Experiment gives C (phase not stated) a work function of 4.81 eV (298 K, photoelectric). r2SCAN+rVV10 predicts that the (11-20) surface of C [P63/mmc] (graphitic structure, 16.0 Å slab, relaxed in the 1×1 cell, cut between atomic planes 1.23 Å apart) (remark: may depend on the slab's thickness; the clean faces are a reconstruction, which may need heat to form) has an electron work function of 5.24 eV.